Calculated properties

Formula; Symmetry; Method; Minimum uranium–oxygen bond distance d_min [angstrom]; Minimum barium–oxygen bond distance d_min [angstrom]
BaU2O7; I4_1/amd; r²SCAN; 1.87; 2.89